HISS gives an O vacancy near the interface of Al2O3 on GaN(0001) (4.8 Å into the amorphous Al2O3 from interface 1, the Ga face, (0001), of GaN against Al2O3) (remark: one site in one model; includes a wider rearrangement of the stack; the defect moves or rebonds away from this site; a lower structure may be missing; the same calculation in HSE06 missed its lab check) an energy of the +2/0 transition level relative to the valence-band edge of GaN of 3.52 eV.
HISS gives an O vacancy with added N near the interface of HfO2 on GaN(0001) (0.8 Å into the amorphous HfO2 from interface 1, the Ga face, (0001), of GaN against HfO2) (remark: one site in one model; a metastable level in HSE06; includes a wider rearrangement of the stack; the same calculation in HSE06 missed its lab check) an energy of the +1/0 transition level relative to the valence-band edge of GaN of 1.37 eV and an energy of the 0/-1 transition level relative to the valence-band edge of GaN of 1.56 eV.
HSE predicts that a near-interface N dangling bond back-bonded to two Si for Si₃N₄ on polar GaN faces (a-Si₃N₄/GaN(0001̄) N-face, interface 2, 4.6 Å into the a-Si₃N₄) (remark: one site in one model; this method missed its lab check) has an energy of the 0/-1 transition level relative to the valence-band edge of GaN of 1.33 eV.
TASK predicts that a gallium vacancy near the interface of SiO₂ with the (11̄00) surface of GaN (0.6 Å into GaN from interface no. 2, site having 3 N and 1 O atoms as bonding partners) (remark: one site in one model; a metastable level in HSE06; a nearby site is lower; a lower state of another sort isn't counted; not converged with the cell's size; the same calculation in HSE06 missed its lab check) has an energy of the -2/-3 transition level relative to the valence-band edge of GaN of 2.21 eV.
TASK predicts that oxygen vacancy (V_O) in the vicinity of the Al₂SiO₅/GaN(0001) interface (GaN(0001) Ga-face/amorphous Al₂SiO₅, interface 1, 5.0 Å into the Al₂SiO₅, site with 2 Al + 1 Si nearest neighbours) (remark: one site in one model; not converged with the cell's size; a lower structure may be missing; the same calculation in HSE06 missed its lab check) has an energy of the +2/0 transition level relative to the valence-band edge of GaN of 2.32 eV.
TASK predicts that gallium vacancy near the heterointerface of pseudomorphic Al₀.₅Ga₀.₅N grown on GaN(0001) (6.2 Å into GaN from interface 1, Ga-face GaN (0001) / Al₀.₅Ga₀.₅N, 4-fold N coordination) (remark: one site in one model; the same calculation in HSE06 missed its lab check) has an energy of the 0/-1 transition level relative to the valence-band edge of GaN of 0.88 eV, an energy of the -1/-2 transition level relative to the valence-band edge of GaN of 1.32 eV and an energy of the -2/-3 transition level relative to the valence-band edge of GaN of 1.75 eV.